Computed values

formula, symmetry, functional, calculated VBM–CBM gap [eV]
ordered Mg0.8Hg0.2O, "C2/m, #12", DFT-HSE06, 2.8
Rb2GeTeO6, "R3, #146", DFT-r2SCAN, 3.5